r2SCAN predicts that BaSrCu in I4mm has a lattice constant a of 3.917 Å, a c-axis lattice parameter of 14.69 Å, a volumetric mass density of 4.250 g/cm³ and an average nearest-neighbor distance of 3.308 Å.

r2SCAN predicts that orthorhombic Al₂AsIn₂N₂P in Pmm2, no. 25 ((100) plane strained biaxially by -1%) has a lattice constant a of 3.860 Å, a b lattice parameter of 7.026 Å, a c-axis lattice parameter of 5.181 Å, a volumetric mass density of 4.935 g/cm³, an average nearest-neighbor distance of 2.133 Å and a minimum distance from Al to its nearest neighbors of 1.961 Å.

r2SCAN predicts that VIr in Cmcm has a lattice constant a of 6.975 Å, a b lattice parameter of 7.753 Å, a c-axis lattice parameter of 4.044 Å, a volumetric mass density of 14.77 g/cm³ and an average nearest-neighbor distance of 2.526 Å.

r2SCAN gives rhombohedral O₆PbSc₂Sn in R3, no. 146 a lattice constant a of 5.541 Å, a c-axis lattice parameter of 14.73 Å, a volumetric mass density of 6.510 g/cm³ and an average nearest-neighbor distance of 2.097 Å.

PBEsol predicts that orthorhombic Ir₂MgTa in Pmmm, no. 47 has a lattice constant a of 2.948 Å, a b lattice parameter of 3.468 Å, a c-axis lattice parameter of 5.996 Å, a volumetric mass density of 15.98 g/cm³ and an average nearest-neighbor distance of 2.721 Å.

r2SCAN gives monoclinic HgPb₃Sn₂Te₆ in C2/m, no. 12 a lattice constant a of 19.91 Å, a b lattice parameter of 4.522 Å, a c-axis lattice parameter of 8.997 Å, a volumetric mass density of 7.685 g/cm³, an average nearest-neighbor distance of 3.156 Å and an angle between the a and c axes of the conventional cell of 103.1 deg.

r2SCAN gives AlBAs2 in P-4m2 (-0.8% uniaxial strain along [001]) a lattice constant a of 3.668 Å, a c-axis lattice parameter of 5.374 Å, a volumetric mass density of 4.310 g/cm³, an average nearest-neighbor distance of 2.221 Å, a minimum distance from B to its nearest neighbors of 2.162 Å and a maximum distance from B to its first-shell neighbors of 2.162 Å.

rVV10 predicts that Tl2ICl in Amm2 (+0.5% biaxial strain in the (001) plane) has a lattice constant a of 5.066 Å, a b lattice parameter of 4.562 Å, a c-axis lattice parameter of 12.49 Å, a volumetric mass density of 6.573 g/cm³, an average nearest-neighbor distance of 3.160 Å and a minimum distance from Tl to its nearest neighbors of 3.008 Å.

PBEsol predicts that monoclinic ordered Sn₀.₇₅Ge₀.₂₅Se in Cm, no. 8 (P = 0.5 GPa) has a lattice constant a of 15.64 Å, a b lattice parameter of 3.814 Å, a c-axis lattice parameter of 11.10 Å, a volumetric mass density of 5.226 g/cm³, an average nearest-neighbor distance of 2.655 Å and a minimum distance from Se to its nearest neighbors of 2.555 Å.

r2SCAN predicts that Cr2MoVN4 in P3m1 (+0.8% biaxial strain in the (0001) plane) has a lattice constant a of 2.782 Å, a c-axis lattice parameter of 10.49 Å, a volumetric mass density of 7.250 g/cm³, an average nearest-neighbor distance of 2.062 Å, a minimum distance from N to its nearest neighbors of 2.035 Å and a maximum distance from N to its first-shell neighbors of 2.130 Å.

HSE06 gives tetragonal BPSi₂ in I4̄2d, no. 122 (P = 2 GPa) a lattice constant a of 4.933 Å, a c-axis lattice parameter of 9.797 Å, a volumetric mass density of 2.730 g/cm³, an average nearest-neighbor distance of 2.070 Å, a minimum distance from B to its nearest neighbors of 2.000 Å and a maximum distance from B to its first-shell neighbors of 2.000 Å.

r2SCAN+rVV10 gives rhombohedral Se₈Te₃W in R3̄m, no. 166 (P = 1 GPa) a lattice constant a of 7.850 Å, a c-axis lattice parameter of 17.75 Å, a volumetric mass density of 6.303 g/cm³, an average nearest-neighbor distance of 2.639 Å, a minimum distance from Te to its nearest neighbors of 2.799 Å and a maximum distance from Te to its first-shell neighbors of 2.802 Å.

r2SCAN predicts that cubic Br₃InMg in Pm3̄m, no. 221 has a lattice constant a of 5.284 Å, a volumetric mass density of 4.263 g/cm³, an average nearest-neighbor distance of 2.861 Å and a mean Br–neighbor distance (2 nearest neighbors) of 2.642 Å.

r2SCAN gives orthorhombic Ge₂HfNbTa₂ in Cmcm, no. 63 (P = 10 GPa) a lattice constant a of 5.316 Å, a b lattice parameter of 14.31 Å, a c-axis lattice parameter of 5.318 Å, a volumetric mass density of 12.78 g/cm³, an average nearest-neighbor distance of 2.662 Å and a minimum distance from Hf to its nearest neighbors of 2.667 Å.

rVV10 gives CuAlSe2 in Pm (at 0.5 GPa) a lattice constant a of 3.916 Å, a b lattice parameter of 3.916 Å, a c-axis lattice parameter of 5.607 Å, a volumetric mass density of 4.799 g/cm³, an average nearest-neighbor distance of 2.498 Å and an average distance from the Se site to its 4 nearest neighbors of 2.501 Å. In the lab, CuAlSe2 (chalcopyrite, I-42d) at ambient pressure shows a density of 4.7 g/cm³.

r2SCAN gives rhombohedral ordered In₀.₃₇₅Ga₀.₆₂₅P₀.₂₅As₀.₇₅ in R3m, no. 160 ((0001) plane strained biaxially by +0.8%) a lattice constant a of 4.116 Å, a c-axis lattice parameter of 80.15 Å, a volumetric mass density of 5.101 g/cm³, an average nearest-neighbor distance of 2.475 Å, a minimum distance from In to its nearest neighbors of 2.556 Å and a maximum distance from In to its first-shell neighbors of 2.639 Å.

r2SCAN gives rhombohedral C₅Mo₂Si₃ in R3m, no. 160 (-1% uniaxial deformation along [0001]) a lattice constant a of 3.106 Å, a c-axis lattice parameter of 40.52 Å, a volumetric mass density of 4.947 g/cm³, an average nearest-neighbor distance of 1.914 Å, a minimum distance from Si to its nearest neighbors of 1.874 Å and a maximum distance from Si to its first-shell neighbors of 1.934 Å.

r2SCAN gives Al5P2As3 in I-4m2 a lattice constant a of 3.960 Å, a c-axis lattice parameter of 27.95 Å, a volumetric mass density of 3.194 g/cm³, an average nearest-neighbor distance of 2.418 Å, a minimum distance from As to its nearest neighbors of 2.445 Å and a maximum distance from As to its first-shell neighbors of 2.447 Å.

r2SCAN predicts that tetragonal Hf₅Ni₃ in P4/mmm, no. 123 has a lattice constant a of 3.163 Å, a c-axis lattice parameter of 13.88 Å, a volumetric mass density of 12.78 g/cm³ and an average nearest-neighbor distance of 2.748 Å.

r2SCAN predicts that tetragonal Mo₅V₃ in P4/mmm, no. 123 ((001) plane strained biaxially by -1%) has a lattice constant a of 3.053 Å, a c-axis lattice parameter of 12.41 Å, a volumetric mass density of 9.085 g/cm³, an average nearest-neighbor distance of 2.652 Å, a minimum distance from V to its nearest neighbors of 2.644 Å and a maximum distance from V to its first-shell neighbors of 2.660 Å.

r2SCAN gives trigonal CsF₆HfTl in P312, no. 149 a lattice constant a of 6.631 Å, a volumetric mass density of 4.912 g/cm³ and an average nearest-neighbor distance of 2.206 Å.

PBEsol gives monoclinic ordered Hf₀.₅Ti₀.₅O₂ in P2₁/m, no. 11 a lattice constant a of 6.174 Å, a b lattice parameter of 3.850 Å, a c-axis lattice parameter of 9.294 Å, a volumetric mass density of 4.367 g/cm³, an average nearest-neighbor distance of 1.880 Å and an angle between the a and c axes of the conventional cell of 91.43 deg. Experiment gives Hf0.5Ti0.5O2 (Pbcn) a density of 7.21 g/cm³.

r2SCAN gives orthorhombic CMgScSnTi in Pmmm, no. 47 (+0.75% uniaxial deformation along [010]) a lattice constant a of 4.272 Å, a b lattice parameter of 4.391 Å, a c-axis lattice parameter of 4.508 Å, a volumetric mass density of 4.867 g/cm³, an average nearest-neighbor distance of 2.357 Å and a minimum distance from Ti to its nearest neighbors of 2.136 Å.

r2SCAN gives monoclinic Ba₃MoO₆ in C2/m, no. 12 ((010) plane strained biaxially by +2%) a lattice constant a of 10.71 Å, a b lattice parameter of 5.975 Å, a c-axis lattice parameter of 6.442 Å, a volumetric mass density of 5.825 g/cm³, an average nearest-neighbor distance of 2.145 Å and a minimum distance from Ba to its nearest neighbors of 2.590 Å.